First-principles data

crystal  symmetry  method  V/N [Å³/atom]
AuCuI2  R3m  DFT-PBEsol  30